PBEsol predicts that monoclinic Al₃GaGeO₈ (Cm, #8) has a static dielectric constant of 9.4.
HSE06 predicts that tetragonal Ac₄Br₄SSe₃ (I-42m, #121) (remark: doubtful: it includes the strain energy of another functional's geometry) has a mixing energy relative to AcSBr and AcSeBr in the P4/nmm structure of 3.706 meV per atom.
r2SCAN gives anatase-type tin(IV) oxide (I4₁/amd, #141) an E_form of -1.78 eV per atom. In experiments on SnO2 (tetragonal, P42/mnm), the formation enthalpy is -577.63 kJ/mol (298 K).
PBEsol predicts that AuCd5 (P-62m) has a density of states within about 0.2 eV of the Fermi energy of 0.205 states/eV per atom.
MN15-L predicts that MgZn3Se3Te (P3m1) has an electron effective mass m* of 0.16 m_0.
r2SCAN gives tetragonal CoGa₂Ni (P4/mmm, #123) a lowest zone-centre optic mode frequency (negative when imaginary) of 140.8 1/cm.
r2SCAN predicts that HfZr2TiO8 (Pm) (+2% biaxial strain in the (001) plane) has a maximum first-shell O–neighbour separation r_max of 2.146 Å and an ε_zz (z normal to the (001) plane) of -3.139 %.
BEEF-vdW gives rhombohedral P₂STe₂ (R-3m, #166) an E_form of 0.18 eV per atom.
SevenNet-l3i5 (machine-learned potential) gives cubic MgNbNiRu (F-43m, #216) a lowest zone-centre optic mode frequency (negative when imaginary) of 111.6 1/cm.
PBEsol predicts that Mo2GaC MAX phase (P63/mmc) (+2% biaxial strain in the (0001) plane, other dimensions held) has a lowest zone-centre optic mode frequency (negative when imaginary) of 75.86 1/cm.
PBEsol predicts that trigonal Pb₂S₃SeZn₂ (P3m1, #156) has an E_form of -0.49 eV per atom.
PBEsol+D3 predicts that tetragonal Al₂CdGaZn (I4mm, #107) has a density of states within about 0.2 eV of the Fermi energy of 0.235 states/eV per atom.
HSE06 predicts that hexagonal Ga₂Mn (P6/mmm, #191) has a computed E_gap of 0.00 eV.
r²SCAN+D3(BJ) gives orthorhombic bismuth orthoniobate (BiNbO₄) (Pbcn, #60) a lowest zone-centre optic mode frequency (negative when imaginary) of -38.00 1/cm, a direction-averaged optical dielectric constant of 5.756 and a static refractive index n(0) averaged over directions of 2.399.
PET-OMAD-S (machine-learned potential) gives monoclinic Ga₃InZn (Cm, #8) a V/N of 19.2 A^3/atom.
r2SCAN predicts that hexagonal PtSiTi (P6₃mc, #186) has a product of resistivity and electron mean free path along the c direction of 50.24 10⁻¹⁶ Ω m².
PBEsol gives orthorhombic RuSi₂Ti₂ (Immm, #71) an E_form of -0.78 eV per atom.
PBEsol gives Cd3Mg3S2Se4 (P3m1) a V/N of 25.9 A^3/atom.
LDA predicts that rhombohedral LaNaSe₂ (R-3m, #166) has a computed E_gap of 1.80 eV.
HSE12 gives triclinic CsF₆HHf (P1, #1) a V/N of 20.2 A^3/atom.
PET-OMat-S (machine-learned potential) gives La2AuGe (Amm2) an E_form of -0.83 eV per atom.
HSE06 gives orthorhombic AgAuCuSbTe₄ (P222, #16) a density of states within about 0.2 eV of the Fermi energy of 0.547 states/eV per atom.
PBEsol gives orthorhombic CuIr₂Y₂ (Immm, #71) (-4.5% uniaxial strain along [010], other dimensions held) a density of states within about 0.2 eV of the Fermi energy of 0.707 states/eV per atom, an energy relative to the unstrained structure of 30.63 meV per atom and an applied uniaxial stress (σ > 0 for tension) of -12.01 GPa.
HSE06 predicts that rhombohedral Ni₃Pt (R-3m, #166) (+1.5% shear strain between [1-100] and [0001]) has a computed E_gap of 0.00 eV.